Computed values

When AgBiO3 [R-3] (r2SCAN structure) is calculated with r2SCAN+SOC + Boltzmann transport with a constant mean free path (remark: not checked against measurements; its Fermi surface is small, so slight doping could change this greatly), the transverse orbital magnetoresistance ratio averaged over three axes for field times mean free path of 100 T nm is 0.90 %, the transverse orbital magnetoresistance ratio averaged over three axes for field times mean free path of 1000 T nm is 43 %, the relative resistivity change from orbital motion in a longitudinal magnetic field, averaged over three axes at Bℓ = 100 T nm is 0.34 % and the relative resistivity change from orbital motion in a longitudinal magnetic field, averaged over three axes at Bℓ = 1000 T nm is 10 %. When the HfF4 adsorption complex on clean Ru(0001) (associative (non-dissociative) adsorption at 0.99 nm⁻²) is calculated with rev-vdW-DF2, the shortest Hf-Ru bond length between adsorbate and surface is 2.66 Å. We ran ωB97M-V//ωB97X-D3(BJ) on the gas-phase dissociation LaCl2(NEtMe)⁻ → LaCl2⁻ + NEtMe (remark: not checked against measurements) and found that its ΔE of dissociation at 0 K is 3.40 eV. When polar o-HfO2 with 6.25% of the cations replaced by Te (σ = 0, Hf30Te2O64 SQS (one configuration), lowest path found for P reversal of 32 f.u., no constraint on the path) is calculated with r2SCAN+rVV10, the volume per cation site at the transition state is 33.31 Å³ and the theoretical electronic band gap (at the transition state) is 3.90 eV. When the reaction C(CH3)3* → H* + CH2C(CH3)2(g) (β-hydride elimination; the group's β H atom goes to a surface Si atom that is two bonds from its site) at the two atoms of one dimer (Si-C(CH3)3 and Si-H) on otherwise uncovered silicon (001) surface with 2×1 periodicity (in-plane supercell area 2.36 nm²) is calculated with transition-state theory on HSE06-D3(BJ)//r2SCAN+rVV10 (remark: not checked against measurements; a state with two lone dangling bonds may have a lower, spin-polarized form), the log10[k(400 °C)/s⁻¹] is -1.4, the log10[k(600 °C)/s⁻¹] is 2.0, the log10[k(800 °C)/s⁻¹] is 4.1 and the log10[k(1000 °C)/s⁻¹] is 5.6. We ran r2SCAN + transition-state theory with a kT/h prefactor on ordinary Al–O bond in the vicinity of the interface of amorphous HfO2 on amorphous Al2O3 (0.3 Å into the amorphous Al2O3 from interface 2, total charge 0, reaction: among the atoms of Al-O + H2, a step that breaks H-H and forms Hf-H, Hf-H and O-H) (remark: one path at one site in one model; a more direct path may be much lower; not checked against measurements) and found that its log10 k_f (k_f in s⁻¹, ZPE-corrected) at 125 °C is -4.8, its log10 k_f (k_f in s⁻¹, ZPE-corrected) at 400 °C is 2.7, its log10 of the ZPE-corrected reverse rate constant in s⁻¹ at 125 °C is 8.5 and its log10 of the ZPE-corrected reverse rate constant in s⁻¹ at 400 °C is 10.5. We ran HSE06 hybrid DFT on Al on Hf's site next to N on O's site in monoclinic HfO2 [P21/c] (charge +1, spin 1/2, on the O site with 3 Hf at a mean 2.08 Å, about C1 symmetry, nucleus: O with 3 Hf at 2.05 to 2.13 Å, 2.64 Å from the atom with the most spin) (remark: this charge is never the stable one) and found that its ¹⁷O A_iso is -13.2 MHz, its A_dip(¹⁷O) (A∥ = A_iso + 2A_dip) is -3.10 MHz, its spin-up minus spin-down electron count in the atom's Voronoi cell is 0.019 electrons, its s-projected spin magnetization within the atom's PAW sphere is 0.002 electrons and its N_p↑ − N_p↓ in the atom's PAW sphere is 0.013 electrons. We ran PBEsol on r2SCAN+rVV10 geometries on Mg-doped rutile TiO2 with 1 Mg replacing Ti and 1 O vacancy per 8 formula units (most stable configuration found, (001)-oriented film, +2% in-plane biaxial strain, Cm symmetry, axes of the ideal rutile cell, a ≤ b) (remark: this method missed its lab check) and found that its ion-clamped dielectric constant in the a direction is 5.81, its high-frequency dielectric constant along b is 5.81 and its optical permittivity ε_∞ along c is 6.77. We ran RPBE//rev-vdW-DF2 on the reaction Ir(cod)(Cp)* + H* → Ir(cod)* + CpH* on Ir(111) (cod: 1,5-cyclooctadiene) (remark: the path may rise further; only an estimate, as no saddle converged) and found that its activation energy relative to the separately adsorbed reactants is 1.26 eV. We ran CCSD(T)//PBE0-D3(BJ) on the gas-phase reaction AlH3 + HF → AlH2F + H2 and found that its reaction enthalpy ΔH_r at T = 298 K is -177.4 kJ mol⁻¹. When polar o-ZrO2 with 3.12% of the cations replaced by Ce (σ = 0, single SQS configuration, Zr31CeO64) is calculated with r2SCAN+rVV10, the ε_r^S (static, mean) is 25.7, the static relative permittivity ε_r along the long axis a at constant strain is 21.9, the clamped static relative permittivity along b is 27.4 and the ε_cc(0) at fixed strain, c being the polar axis is 27.7. We ran a collision-limit estimate on ωB97M-V//PBE0-D3(BJ) on the gas-phase reaction SnCl3(OEt) → SnCl3 + OEt (remark: not checked against measurements) and found that its log10(k∞,max/s⁻¹) at 200 °C is -13.2, its log10(k∞,max/s⁻¹) at 300 °C is -7.5 and its log10(k∞,max/s⁻¹) at 400 °C is -3.4. When the CH3C(CH3)(O)NC(CH3)N* fragmentation step giving CH3C(CH3)O* + CH3C(N)N* on an Cu(111) slab is calculated with r2SCAN+rVV10//rev-vdW-DF2 (remark: the same calculation in rev-vdW-DF2 missed its lab check; the top lies below the separated reactants or products), the energy barrier for the surface reaction from the adsorbed initial state is 0.95 eV. When gaseous TiHCl2 (name: dichlorohydridotitanium) is calculated with CCSD(T)//ωB97X-D3(BJ) (remark: not checked against measurements; a ground state's spin is unsure), the adiabatic ionisation energy is 8.56 eV. When the gas-phase reaction VBr4 → VBr3 + Br is calculated with PBE0-D3(BJ), the V-Br bond distance to the departing ligand in the reactant complex is 2.273 Å, the total bond order to the leaving ligand (Wiberg-Mayer analysis) is 1.08, the compliance-based force constant of the bond that breaks is 228 N/m, the net charge on the dissociating ligand in the undissociated reactant from Bader analysis is -0.42 e and the non-ZPE-corrected dissociation energy to fragments in their unrelaxed geometries is 280 kJ mol⁻¹. When a surface O atom (bonded to Si, and to Zr of the adsorbate; 0.4 Å below the adsorbate-free surface's top heavy atom) beside the adsorbed product of the step O-Zr(NMe2)3* + H2O → O-Zr(NMe2)2(OH)* + HNMe2 (earlier: Zr(NMe2)4 binds at O-H and loses NMe2 as HNMe2) on α-cristobalite SiO2(101) with 4.9 single silanols per nm² (coverage 0.61 per nm²) is calculated with PBEsol ΔSCF on r2SCAN+rVV10 geometries (remark: its lab check passed, but had no case like this; the product may have lower forms), the E_B(O 1s) (adsorbate-free surface E_vac = 0, calibrated to one experimental line) is 536.86 eV and the O 1s chemical shift referenced to the substrate's own O 1s line is -1.08 eV. When Si on Zr's site in monoclinic ZrO2 [P21/c] (net spin 1 μB at charge +1 and 0 μB at charge 0, in a metastable form at charge 0) is calculated with HISS (remark: it has rearranged away from the named sites; this method missed its lab check), the charge-state transition level (+1/0) referenced to the VBM is 1.64 eV and the charge-state transition level (+1/0) under the CBM is 4.50 eV. When the reaction [C5H14NSi]* + Mo(NtBu)2(NMe2)2 → NMe2* + [C5H14NSi]Mo(NtBu)2(NMe2)* (Mo(NtBu)2(NMe2)2 = bis(tert-butylimido)bis(dimethylamido)molybdenum) at a full inhibitor layer of (dimethylamino)trimethylsilane (bound by SiMe3(NMe2) → SiC5H14N* + ½ H2; 2.0 per nm²) on bare (110) face of tungsten (1.48 nm² supercell, gas pressure 10 Pa) is calculated with transition-state theory on rev-vdW-DF2//r2SCAN+rVV10 (remark: not checked against measurements; its electronic state is in doubt; with estimated vibrations), the Arrhenius activation energy for reaction from the adsorbed state (250 °C) is 2.19 eV, the log10[k(250 °C)/s⁻¹] for the adsorbed precursor state reacting is -11.8 and the log10 of the forward rate per site in s⁻¹ at 250 °C, ignoring the reverse reaction is -22.8. When one Ar atom in amorphous Si28B6P4O75 (BPSG, 3 B : 2 P : 14 Si) is calculated with r2SCAN on r2SCAN+rVV10 geometries (remark: not checked against measurements; the glass is a bond-switching model), the ΔE_sol (free gas → lowest-energy site, negative if exothermic, median over 5 cells) is -0.03 eV. When D88 pentatitanium trisilicide is calculated with HSE06 hybrid DFT (remark: not checked against measurements; this method has a lower state, which isn't used), the a-axis ρ₀λ figure of merit in the constant-mean-free-path approximation is 28.8 ×10⁻¹⁶ Ω m², the resistivity–mean free path product for transport along c, constant-λ approximation is 17.6 ×10⁻¹⁶ Ω m² and the directionally averaged resistivity–mean free path product, constant-λ approximation is 23.7 ×10⁻¹⁶ Ω m². When the isolated neutral I–Ta diatomic system (lowest state identified, atoms colliding head-on, vs. initial relative kinetic energy) is calculated with scalar-relativistic Hartree-Fock (remark: not checked against measurements), the r_min(E = 1000 eV) is 0.749 Å and the r_min(E = 3000 eV) is 0.551 Å. We ran r2SCAN+rVV10 on the etch step (*N)2(*NH)Si(NH2) + HF(g) + HF(g) → (*N)(*NH)SiF(NH2) + *NH + HF(g) (HF breaking the Si-N back bond (to *N), with a second HF as the proton's relay) on amorphous Si3N4 slab bearing 4.3 NH2 and 4.3 NH per square nanometer of surface (initial d(Si-N) = 1.71, 1.71, 1.81, 1.85 Å at the reacting Si, 1.81 Å bond broken, cell area 1.16 nm²) (remark: one patch of a glass that a learned potential made; one site of one small amorphous model; the surface is metastable, as it has a lower form) and found that its position of the slab's highest filled level prior to reaction, with the vacuum level set to zero is -4.52 eV and its lowest unoccupied level of the slab relative to the vacuum level before reaction is -0.78 eV. We ran optB88-vdW//rev-vdW-DF2 on Al(C2H5)3Br adsorbed on Al/Sc-terminated Al3Sc(111) (remark: the same calculation in rev-vdW-DF2 missed its lab check) and found that its formation energy w.r.t. Al(s) + HBr(g) + CH4(g) + H2(g) is 1.16 eV. When a parallel bilayer of CdI2-type PbCl2 on InSe in AbbA AbC stacking (sites lettered from the bottom, anions in capitals, strained to a common lattice) is calculated with DFT-LDA (remark: not checked against measurements), the E − E(AbbA BcA) is 61.84 meV per unit cell, the interlayer distance between facing atomic planes is 3.597 Å and the electrostatic potential jump from the vacuum below to the vacuum above is 30.5 mV. We ran r2SCAN+rVV10//rev-vdW-DF2 on SiH2CH3* on ScSi(010) (Sc/Si termination, cell with c < a < b) (remark: the same calculation in rev-vdW-DF2 missed its lab check; the program warned about an electronic state) and found that its formation energy w.r.t. CH4(g) + SiH4(g) + H2(g) is -0.66 eV. When P_Si at the (4,1) SF on (0001) in carborundum (SiC) [P6_3mc] (polytype 4H, Zhdanov numbers along the outward normal of the Si face, net charge +1) is calculated with r2SCAN (VASP), the Bader charge on P at the site closest to the fault plane is 2.1 e, the distance from P on the site closest to the fault plane to its nearest C neighbor is 1.819 Å, the off-site shift Δr(P) at the site closest to the fault is 0.00 Å, the Q_Bader(P), far from the fault is 2.1 e, the shortest nearest-neighbour distance d(P–C) at a site remote from the fault is 1.817 Å and the P off-site displacement (far from the fault plane) is 0.00 Å. We ran rev-vdW-DF2 on the loss of SiCl from adsorbed cyclo[C(CH2CH3)(SiCl)CHCHCHCH] to give EtCp(ads) and SiCl(ads) on IrSi(011) terminated by silicon (cell setting b < a < c) and found that its d_TS(C-Si), breaking bond is 2.38 Å, its modulus of the imaginary harmonic frequency of the transition structure on a rigid slab is 59 1/cm, its net adsorbate charge at the transition state from Bader analysis is -0.47 e and its ZPE correction to E_a,fwd is -0.03 eV. When an As atom occupying a Ga lattice site in monoclinic gallia (octahedral Ga site, +2 charge state, free-carrier scattering neglected, directionally averaged) is calculated with r2SCAN + T-matrix and Boltzmann transport (remark: this method missed its lab check on dopants that give free carriers; the defect's scattering is probably a little low), the critical defect concentration for a 10% drop in κ_L at 300 K is 1.3e+20 cm^-3. When a Ga atom (neighbours O at 1.84, 1.84, 1.89, 1.98 and 2.15 Å; nearest metal Zn at 3.03 Å; 2.56 Å from the defect) at interstitial H (charge +1; as a hydroxyl; nearest metals Zn at 2.4 Å, Ga at 2.6 Å, Ga at 2.6 Å, In at 3.1 Å and Zn at 3.2 Å) in underdense amorphous InGaZnO4 of density 5.53 g/cm³ is calculated with LAK ΔSCF on r2SCAN geometries (remark: not checked against measurements; a learned potential made the glass; without the cell's charged background, about 0.2 eV higher per unit of positive charge), the ΔBE(Ga 2p) relative to the Ga mean in the defect-free film is -0.08 eV. When a near-interface Ge dangling bond with three Ge back-bonds at GeO2/Ge(001) (0.9 Å into the Ge from interface 1, total charge 0, reaction: Ge• + HF → Ge-F + H) is calculated with r2SCAN meta-GGA (remark: one path at one site in one model; a route with other bond changes is lower; may include a change elsewhere in the stack; not checked against measurements), the energy of the transition state with respect to the neutral dangling bond plus free HF is 1.52 eV. When the Σ83 (735)[11-2] symmetric tilt grain boundary in bcc Mo is calculated with RPBE (remark: the same calculation in r2SCAN missed its lab check), the E_GB is 1.883 J/m2. We ran ωB97M-V//ωB97X-D3(BJ) on the gas-phase dissociative ionization e⁻ + IrCp(OH2) → Ir(OH2)⁺ + Cp + 2 e⁻ (remark: not checked against measurements; includes a large, rough spin-orbit shift; a ground state's spin is unsure) and found that its thermochemical reaction threshold ΔE(0 K) is 10.52 eV.